Computed values

| Formula | Space group | Case | Functional | Result | lab value |
|---|---|---|---|---|---|
| orthorhombic hafnium titanium nitride (HfTi₂N₃) | No. 62 | - | r²SCAN | ρ_calc 8.50 g cm⁻³; energy above the convex hull of competing phases 36 meV per atom; cohesive energy 6.91 eV atom⁻¹; total density of states (TDOS) at EF 0.46 per eV per atom | - |
| YPt12Zn3 | Im-3m | - | r²SCAN | ρ_calc 17.69 g cm⁻³; energy above the convex hull of competing phases 8 meV per atom; cohesive energy 5.32 eV atom⁻¹; total density of states (TDOS) at EF 0.75 per eV per atom | - |
| CaTaN2 | R-3m | - | r²SCAN | ρ_calc 8.61 g cm⁻³; cohesive energy 6.34 eV atom⁻¹; total density of states (TDOS) at EF 0.306 per eV per atom | - |
| orthorhombic Ba2 Cs2 Hf1 Nb2 O10 | No. 42 | - | r²SCAN | ρ_calc 6.43 g cm⁻³; energy above the convex hull of competing phases 0 meV per atom; cohesive energy 6.20 eV atom⁻¹ | - |
| rhombohedral cesium erbium sulfide (CsErS₂) | No. 166 | - | r²SCAN | ρ_calc 5.32 g cm⁻³; energy above the convex hull of competing phases -67 meV per atom | - |
| purple plague (AuAl₂) | No. 225 | spin-paired calculation | r²SCAN | ρ_calc 7.70 g cm⁻³; cohesive energy 4.01 eV atom⁻¹; total density of states (TDOS) at EF 0.293 per eV per atom | AuAl2 (C1, Fm-3m): density = 7.5 g/cm³ |
| trigonal Hf3 Hg2 N5 Pb1 Sc3 | No. 156 | - | r²SCAN | ρ_calc 10.57 g cm⁻³; energy above the convex hull of competing phases 54 meV per atom; cohesive energy 5.73 eV atom⁻¹; total density of states (TDOS) at EF 0.32 per eV per atom | - |
| monoclinic Cr1 Nb4 O20 Si1 V2 | No. 3 | - | r²SCAN | ρ_calc 4.02 g cm⁻³; energy above the convex hull of competing phases 15 meV per atom; cohesive energy 6.20 eV atom⁻¹ | - |
| Ti7Nb2N9 | Fm-3m | - | r²SCAN | ρ_calc 6.10 g cm⁻³; energy above the convex hull of competing phases 52 meV per atom; cohesive energy 6.69 eV atom⁻¹; total density of states (TDOS) at EF 0.45 per eV per atom | - |
| monoclinic cesium tungsten sulfide (CsWS₃) | No. 12 | - | r2SCAN+rVV10 | ρ_calc 4.76 g cm⁻³; energy above the convex hull of competing phases 121 meV per atom; cohesive energy 4.69 eV atom⁻¹ | - |
| C14 TaCr₂ | - | - | r²SCAN | ρ_calc 11.53 g cm⁻³; energy above the convex hull of competing phases 72 meV per atom; cohesive energy 4.91 eV atom⁻¹; total density of states (TDOS) at EF 0.76 per eV per atom | density = 11.2 g/cm³ (C14) |
| monoclinic Bi3 Li2 Rb1 S3 Te3 | No. 12 | - | r2SCAN+rVV10 | ρ_calc 5.49 g cm⁻³; cohesive energy 3.10 eV atom⁻¹ | - |
| rhombohedral Al1 B2 In1 O6 | No. 148 | - | r²SCAN | ρ_calc 4.72 g cm⁻³; energy above the convex hull of competing phases -7 meV per atom; cohesive energy 6.17 eV atom⁻¹ | - |
| rhombohedral lithium gold fluoride (LiAuF₆) | No. 148 | - | r2SCAN+rVV10 | ρ_calc 5.68 g cm⁻³; energy above the convex hull of competing phases -127 meV per atom; cohesive energy 3.01 eV atom⁻¹ | - |
| Mg6ZnAlSbTe7 | Pma2 | - | r2SCAN+rVV10 | ρ_calc 4.05 g cm⁻³; energy above the convex hull of competing phases 25 meV per atom; cohesive energy 3.13 eV atom⁻¹ | - |
| CdSc2SeS3 | R-3m | - | r2SCAN+rVV10 | ρ_calc 3.92 g cm⁻³; energy above the convex hull of competing phases 18 meV per atom; cohesive energy 4.87 eV atom⁻¹ | - |
| orthorhombic intermetallic Tm₂Pt | No. 62 | - | r²SCAN | ρ_calc 12.53 g cm⁻³; total density of states (TDOS) at EF 0.81 per eV per atom | - |
| HfSi2N4 | Pnma | - | r²SCAN | ρ_calc 7.91 g cm⁻³; cohesive energy 6.19 eV atom⁻¹ | - |
| Ba10CuB5N12 | Pnnm | - | r2SCAN+rVV10 | ρ_calc 5.06 g cm⁻³; cohesive energy 5.25 eV atom⁻¹ | - |
| tetragonal barium platinum oxide (Ba₃PtO₄) | No. 139 | - | r²SCAN | ρ_calc 7.65 g cm⁻³; energy above the convex hull of competing phases 48 meV per atom; cohesive energy 5.18 eV atom⁻¹ | - |
| tetragonal radium niobium oxide (Ra₄Nb₆O₁₃) | No. 139 | - | GGA-PBEsol | ρ_calc 8.36 g cm⁻³; energy above the convex hull of competing phases 26 meV per atom; total density of states (TDOS) at EF 0.18 per eV per atom | - |
| orthorhombic strontium palladium phosphide (SrPd₅P₃) | No. 63 | - | r²SCAN | ρ_calc 7.73 g cm⁻³; cohesive energy 4.32 eV atom⁻¹; total density of states (TDOS) at EF 0.346 per eV per atom | - |
| orthorhombic titanium tungsten oxide (Ti₁₃W₂O₃₂) | No. 69 | - | r2SCAN+rVV10 | ρ_calc 4.98 g cm⁻³; cohesive energy 6.83 eV atom⁻¹ | - |
| tetragonal intermetallic Lu₂Ta₂W₃Re₂ | No. 139 | - | r2SCAN+rVV10 | ρ_calc 16.62 g cm⁻³; energy above the convex hull of competing phases 95 meV per atom; cohesive energy 7.58 eV atom⁻¹; total density of states (TDOS) at EF 0.32 per eV per atom | - |
| hexagonal potassium calcium gadolinium fluoride (KCa₆GdF₁₆) | No. 187 | - | r²SCAN | ρ_calc 4.08 g cm⁻³; energy above the convex hull of competing phases 195 meV per atom | - |
| trigonal C1 S1 Ta2 | No. 164 | - | r²SCAN | ρ_calc 10.88 g cm⁻³; energy above the convex hull of competing phases 4 meV per atom; cohesive energy 7.55 eV atom⁻¹; total density of states (TDOS) at EF 0.21 per eV per atom | - |
| monoclinic C3 Eu4 Mg1 P2 | No. 5 | - | r²SCAN | ρ_calc 5.95 g cm⁻³; energy above the convex hull of competing phases 104 meV per atom; cohesive energy 4.67 eV atom⁻¹; total density of states (TDOS) at EF 0.29 per eV per atom | - |
| CdBe4Te5 | I-4m2 | - | r2SCAN+rVV10 | ρ_calc 5.31 g cm⁻³; energy above the convex hull of competing phases 34 meV per atom; cohesive energy 3.38 eV atom⁻¹ | - |
| rhombohedral calcium iridium oxide (CaIrO₃) | No. 148 | spin-paired calculation | r²SCAN | ρ_calc 7.40 g cm⁻³; cohesive energy 5.32 eV atom⁻¹; total density of states (TDOS) at EF 0.792 per eV per atom | - |
| rhombohedral Ba1 O11 P2 Re1 Ta1 | No. 146 | - | r²SCAN | ρ_calc 5.55 g cm⁻³; cohesive energy 6.06 eV atom⁻¹; total density of states (TDOS) at EF 0.164 per eV per atom | - |
| (H2S)(As4S4) | P-1 | no spin | r2SCAN+rVV10 | ρ_calc 3.12 g cm⁻³; cohesive energy 3.09 eV atom⁻¹ | - |
| trigonal N1 O2 Ti2 | No. 164 | - | r²SCAN | ρ_calc 4.35 g cm⁻³; cohesive energy 6.60 eV atom⁻¹; total density of states (TDOS) at EF 0.428 per eV per atom | - |